Computed values

formula & system & functional & remark & result \\
\hline
diamond cubic silicon & substitutional Al atom adjacent to an interstitial Ni atom, net spin 1 μB at charge 0 and 0 μB at charge -1 & HSE06 hybrid DFT & such energies were too low in their lab check & vertical optical emission energy, conduction band to defect, charge 0 before capture 0.31 eV; vertical photoionisation energy for electron release from charge state -1 0.55 eV; vertical emission energy for radiative capture of a hole by the defect in charge state -1 0.59 eV; E$_{opt}$ (vertical), hole photoionization to the valence band from charge 0 0.83 eV \\
α-cristobalite SiO$_2$(101) with a single-silanol surface concentration of 4.9 × 10¹⁴ cm⁻² & reaction O-TiBr3* + H2O → O-TiBr2(OH)* + HBr (co-reactant's ligand exchange; following O-H* + TiBr4 → O-TiBr3* + HBr; the grafted Ti is bonded to one O of the surface), 1.63 nm² cell & r2SCAN+rVV10 & not checked against measurements & adsorption energy E$_{ads}$ of the reactant (negative = exothermic) -1.07 eV; final-state energy with the by-product desorbed, referenced to the isolated reactants 0.02 eV; reaction energy from isolated reactants to adsorbed products (before desorption) -0.39 eV; energy of desorption of the volatile reaction product 0.41 eV \\
substitutional Na on the Mo site in amorphous MoN & mean over sites & r2SCAN meta-GGA & a learned potential made the glass & Q$_B$(Na) 0.81 e; volume assigned to sodium by Bader partitioning of the charge density 6.5 Å3; on-site magnetic moment of Na 0 μB; shortest Na–X distance (X = any atom) 2.17 Å \\
a-InGaZnO (In:Ga:Zn = 2:1:3) & In atom (bonded to 6 O; 3.25 Å from the defect) at interstitial H (charge -1; as H on metal; nearest metals Zn at 1.7 Å, Zn at 1.7 Å, Zn at 2.5 Å, Zn at 2.7 Å and In at 3.0 Å) & LAK on r2SCAN geometries & such values missed their lab check, which had only other elements; a learned potential made the glass; usually not the lowest form at this charge; includes a lasting rearrangement of the glass & QCC C_Q for In-115 105 MHz \\